Simulation summary

## NaLiTaNbO<sub>6</sub> (C2), +2% (100) biaxial strain
PBE results
length of lattice vector a: 5.136 angstrom
unit cell dimension b: 9.938 angstrom
c-axis lattice parameter: 5.481 angstrom
density ρ: 4.813 g/cm3
avg. NN distance r<sub>NN</sub>: 2.008 angstrom
shortest center-to-vertex distance in the Na coordination polyhedron: 2.367 angstrom